{"formula": "PtNi2PdGe2Si2", "sg": "I4mm", "xc": "PET-OMat-S (machine-learned potential)", "GH [GPa]": 43.87, "aggregate Young's modulus Y (VRH) [GPa]": 119.5, "maximum zone-centre vibrational frequency of the computational cell [cm-1]": 384.8, "formation energy referenced to the Pmm2 phases of PtNi3Ge2Si2 and PtPd3Ge2Si2 [meV per atom]": 21.22, "ν_VRH": 0.362, "polycrystalline longitudinal elastic wave velocity vl [km s⁻¹]": 4.703}
{"formula": "(110) AuO surface", "sg": "I41/a, No. 88", "case": "9.6 Å slab", "xc": "DFT (PBEsol)", "surface formation energy [J/m^2]": 0.79}
{"formula": "(110) Pt4Cu surface", "sg": "I4/m, No. 87", "case": "12.9 Å slab", "xc": "MEAM (force field)", "surface formation energy [J/m^2]": 2.44}
{"formula": "Ga7AlAs7Sb", "sg": "R3m, No. 160", "case": "neutral missing Ga atom (v_{Ga}) (site 2 of 7), 48-atom simulation cell, with respect to the elemental phases", "xc": "DFT (PBEsol)", "formation energy [eV]": 1.25}
{"formula": "rhombohedral Zn2GeO4", "case": "Sb dopant on a Ge site (Sb_{Ge}), on 1 of 6 sublattice sites", "xc": "DFT (PBEsol)", "substitution energy [eV]": 2.51}
{"formula": "In3Ga4Sb7", "sg": "P1, No. 1", "case": "neutral Sb self-interstitial (Sb_{i}), 28-atom simulation cell, with respect to the elemental phases", "xc": "HSE06 hybrid DFT", "remark": "doubtful: it includes the strain energy of another functional's geometry", "formation energy [eV]": 3.50}
{"formula": "(110) V2NiCu surface", "sg": "P4/mmm, No. 123", "case": "5.3 Å slab", "xc": "DFT (PBEsol)", "surface formation energy [J/m^2]": 2.66}
{"formula": "(010) PbSnSSe surface", "sg": "Cm, No. 8", "case": "4.2 Å slab", "xc": "HISS", "electron affinity (EA) [eV]": 3.81}
{"formula": "Sc6Zr2Ag", "sg": "P-62m", "case": "(10-10) surface, 14.6 Å film", "xc": "DFT (PBEsol)", "WF [eV]": 3.69}
{"formula": "cubic La2O3", "sg": "Ia-3, No. 206", "experiment": "La2O3 (C-form, Ia-3): optical gap = 5.6 eV (film, onset of strong absorption, UV absorption edge)", "xc": "DD-r2SCANH", "theoretical largest spacing between adjacent energy levels near the Fermi level [eV]": 5.877, "theoretical gap between the highest occupied and lowest unoccupied levels [eV]": 5.877}
{"formula": "Ni2Zr2Ge3", "sg": "P21/m, No. 11", "case": "Mn dopant on a Ni site (Mn_{Ni}), on 1 of 8 sublattice sites", "xc": "r2SCAN meta-GGA", "substitution energy [eV]": 1.05}
{"formula": "(110) beta-Co surface", "case": "6.1 Å slab", "experiment": "Co (Fm-3m): mean surface energy = 2.282 J/m² (high temperature, near melting point)", "xc": "DFT (PBEsol)", "surface formation energy [J/m^2]": 2.89}
{"formula": "Ti2CoAl", "sg": "R3m", "case": "(11-20) surface, 8.5 Å film", "xc": "DFT (PBEsol)", "avg. NN distance rNN [Å]": 2.378, "film thickness measured between the outermost atomic centers [Å]": 7.053, "minimum distance between any two atoms [Å]": 2.179}
{"formula": "SrCaAuN", "sg": "P21/m", "case": "Pb substituting for Ca, 1 in 8", "xc": "WC", "remark": "doubtful: the moment doesn't fit the electron count, so bands are partly filled on this k-mesh", "theoretical gap between the highest occupied and lowest unoccupied levels [eV]": 0.000}
{"formula": "(11-20) K2MgCoH6 surface", "sg": "P-3m1, No. 164", "case": "8.6 Å slab", "xc": "HSE06 hybrid DFT", "electronic DOS in a window of about ±0.2 eV centered on the Fermi energy [states/eV per atom]": 0.272}
{"formula": "BaH2SiP4O14", "sg": "P-1", "case": "Ge substituting for P (site 2 of 2), 1 in 8", "xc": "r2SCAN+rVV10", "total magnetic moment per cell [μ_B]": 1, "highest spin magnetic moment among all atomic sites [μ_B]": 0.699}